Calculated properties

| compound | symmetry | system | theory | remark | result |
|---|---|---|---|---|---|
| non-crystalline Ga2O3 | - | O atom (bonded to 3 Ga; 2.89 Å from the defect) at an O vacancy holding one H (charge -1; as H on metal; the missing O was bonded to 3 Ga; nearest metals Ga at 1.9 Å, Ga at 1.9 Å, Ga at 2.0 Å, Ga at 2.6 Å and Ga at 3.2 Å) | HSE06 on r2SCAN geometries | such values missed their lab check; a learned potential made the glass; metals trap two of the electrons | ¹⁷O quadrupolar coupling constant C_Q 4.76 MHz |
| C on Si's site with added H near the interface of SiO2 on Si0.75Ge0.25(001) strained to Si | - | 3.5 Å into the Si0.75Ge0.25 from interface 1 | r²SCAN | one site in one model; this method missed its lab check | C–H bond length in charge state 0 1.116 angstrom; harmonic C-H stretch frequency at charge 0 2612 cm^-1; C-H stretch wavenumber with anharmonic correction, charge 0 2260 cm^-1; harmonic C-D stretching-mode wavenumber in the 0 charge state 1917 cm^-1; anharmonic ν(C-D), q = 0 1739 cm^-1 |
| hydrogen interstitial (H_i) in the vicinity of the monolayer MoS2/a-HfO2 interface | - | 0.5 Å into the amorphous HfO2 from interface 2, bonded to 1 O at charge +1, bonded to 1 S at charge -1, Fermi level at the VBM of monolayer MoS2, against H2 molecules | HISS | one site in one model; not checked against measurements | defect formation energy in charge state +1 -2.98 eV; defect formation energy in charge state -1 3.24 eV |
| polar orthorhombic (Pca21) Hf0.5Zr0.5O2 with Er on 6.25% of the cation sites and compensating vacancies on 1.56% of the O sites | - | (111) film at 0% biaxial strain, one quasi-random Hf15Zr15Er2O63 cell, uniform polarization reversal through the tetragonal structure | PBEsol | the same calculation in r2SCAN+rVV10 missed its lab check; real films switch at far lower fields | intrinsic coercive field from the maximum slope of the switching path, forward 10.3 MV/cm; intrinsic coercive field from the maximum slope of the switching path, backward 8.9 MV/cm |
| amorphous In-Ga oxide (In:Ga = 1:5) | - | H atom (neighbours Ga at 1.62 Å (which has 3 O), In at 2.07 Å (5 O); nearest O at 2.76 and 2.78 Å) at an O vacancy holding one H (charge +1; as H on metal; the missing O was bonded to 1 In and 2 Ga; nearest metals Ga at 1.6 Å, In at 2.3 Å, Ga at 2.7 Å, Ga at 2.9 Å and Ga at 3.2 Å) | r²SCAN | such values missed their lab check, which had only other elements; a learned potential made the glass; includes a lasting rearrangement of the glass | ²H C_Q 0.065 MHz; EFG asymmetry parameter η 0.36 |
| ligand redistribution WCl6(g) + GeH4(g) → WHCl5(g) + GeH3Cl(g) | - | - | transition-state theory with Eckart tunneling on PBE0-D3(BJ)//ωB97X-D3(BJ) | not checked against measurements; part of the path wasn't followed, so the barrier may be higher | log10 of the high-pressure-limit rate constant (cm³ molecule⁻¹ s⁻¹) at 100 °C -26.7; log10 of the high-pressure-limit rate constant (cm³ molecule⁻¹ s⁻¹) at 200 °C -23.7; log10 of the high-pressure-limit rate constant (cm³ molecule⁻¹ s⁻¹) at 300 °C -21.7; log10 of the high-pressure-limit rate constant (cm³ molecule⁻¹ s⁻¹) at 400 °C -20.2 |
| monoclinic HfO2 | P21/c | yttrium–tungsten complex (Y_{Hf}–W_{Hf}), charge 0, spin 1/2, about C1 symmetry, nucleus: Y with 7 O at 2.16 to 2.35 Å, part of the defect, 3.31 Å from the atom with the most spin | r2SCAN on HSE06 geometries | - | net unpaired spin inside the atomic Voronoi polyhedron 0.001 electrons |
| H interstitial in amorphous In-Sn-Zn-O (In:Sn:Zn = 4:1:1) | - | 150-atom model no. 6, E_F = E_CBM, chemical potential from ½H2 | DD-PBE0 | a learned potential made the glass; not checked against measurements | defect formation energy at the lowest-energy site, q = +1 -1.33 eV; formation energy at the most stable site in charge state -1 (hydride only at charge -1) 1.11 eV; minimum formation energy across sites in the -1 charge state (O–H configuration with two electrons trapped nearby) 0.09 eV |
| gaseous IrCp2 | - | name: bis(cyclopentadienyl)iridium | binary-encounter-Bethe (BEB) theory on G0W0 levels//ωB97X-D3(BJ) | not checked against measurements | total electron-impact ionization cross section at 50 eV 33.3 Å²; total electron-impact ionization cross section at 70 eV 34.4 Å²; total electron-impact ionization cross section at 100 eV 32.9 Å²; total electron-impact ionization cross section at 200 eV 25.7 Å²; total electron-impact ionization cross section at 500 eV 14.9 Å²; total electron-impact ionization cross section at 1000 eV 8.99 Å² |
| cubic CaF2 | - | hydrogen–hydrogen complex (H_{i}–H_{i}), charge 0, D3d symmetry, atom: one of the defect's two H, with 1 H and 3 Ca as neighbours | r²SCAN | - | on-site IFC along the stiffest principal axis (rest of the lattice fixed) 39.0 eV/Å²; on-site force constant along the intermediate principal axis (all other atoms fixed) 1.27 eV/Å²; minimum principal value of the onsite force-constant tensor Φ_ii (all other atoms clamped) 1.18 eV/Å²; H − D isotopic difference in harmonic zero-point vibrational energy (ZPVE) 64 meV |
| reaction AlH3(N(CH3)3)* → AlH2(N(CH3)3)* + H* on Al/Ni-terminated NiAl(110) precovered with 1.2 iPr-dad per nm² | - | 1.64 nm² cell, iPr-dad: 1,4-diisopropyl-1,4-diazabutadiene | harmonic transition-state theory on rev-vdW-DF2 | this method missed its lab check on clean surfaces' barriers; may be too fast, as any rise to the separated fragments isn't counted | log10(k_1/s⁻¹), forward step, T = 200 °C 12.7; log10(k_1/s⁻¹), forward step, T = 300 °C 12.8; log10(k_1/s⁻¹), forward step, T = 400 °C 12.9; log10 of the reactive sticking probability at 300 °C, assuming no blocking by the layer 0.0 |
| strontium and zirconium co-doped zinc blende GaN, 4.17 at.% Sr and 4.17 at.% Zr on the cation sublattice | - | relaxed lattice parameters and positions (zero stress), one Ga44Sr2Zr2N48 SQS, no configurational averaging | HSE06 on r2SCAN+rVV10 geometries | not checked against measurements | relative energy with respect to the wurtzite phase 42.9 meV per formula unit |